Simulation summary

| Formula | Space group | System | Theory | Remark | Result |
|---|---|---|---|---|---|
| GaAlPSb | P3m1, no. 156 | neutral antisite Ga on the P sublattice (site 1 of 3), periodic cell with 48 atoms | DFT (LDA) | doubtful: the moment doesn't fit the electron count, so bands are partly filled on this k-mesh | theoretical ε(lowest unoccupied) − ε(highest occupied) 0.000 eV |
| Hf4SnGe | P4/mcc | (101) surface, 6.3 Å film | DFT-HSE06 | - | work function Φ 3.56 eV |
| Fe3PtNi4 | I4/mmm, no. 139 | Co substituting for Pt, 1 out of 4 | r²SCAN-L | - | average DOS within approximately ±0.4 eV of the Fermi level 0.699 states/eV per atom; spin polarization near the Fermi level -57.27 %; M_tot per cell 47.52 μB; largest single-site spin moment (m_max) 2.861 μB |
| BaCu2Al3 | P6/mmm, no. 191 | Pd substituting for Cu, 1 out of 12 | AM05 | doubtful: it includes the strain energy of another functional's geometry | substitution energy E_sub -1.16 eV |
| zinc-blende CdS | F-43m | Si substituting for Cd, 1 in 16 | DFT-r2SCAN | - | substitution energy E_sub 2.84 eV |
| InGa4Bi | F-43m, no. 216 | Tl substituting for Ga, 25% Tl doping | DFT-PBEsol | - | a-axis lattice constant 8.402 angstrom; avg. dopant–NN distance (6 neighbors) 3.168 angstrom; change in average atomic volume 12.07 % |
| V2W5 | C2/m, no. 12 | - | DFT-PBEsol | - | compression modulus 289 GPa |
| Ti2WCo | Cmmm, no. 65 | - | vdW-DF2 | - | compression modulus 157 GPa |